Computed values

[PET-OMat-S (machine-learned potential)] Nb₃Se₄ [P6₃/m], (0001)-oriented surface, film thickness 8.6 Å: surface energy per unit area = 0.88 J/m^2
[PET-OMAD-S (machine-learned potential)] Cd5HgS2Se4 [P1]: Hill-averaged shear modulus GH = 14.18 GPa, Hill-averaged Young's modulus = 39.06 GPa, highest zone-center phonon frequency of the computed cell = 267.9 1/cm, Cd₃SSe₂–Hg₃SSe₂ mixing energy (Cc endmembers as reference) = 3.900 meV/atom, Poisson's ratio (Hill) = 0.378, longitudinal acoustic velocity (polycrystalline average) = 3.514 km s⁻¹
[HISS] half-Heusler MgPdSb, (110)-oriented surface, film thickness 11.1 Å (remark: doubtful: it includes the strain energy of another functional's geometry): surface energy per unit area = 0.94 J/m^2
[PBEsol] U2Ni2Sn [P4/mbm], (100) surface, 6.7 Å film: average nearest-neighbor distance ⟨dNN⟩ = 2.528 Å, slab thickness d between the centres of the outermost atoms = 4.713 Å, shortest interatomic distance d_min = 2.481 Å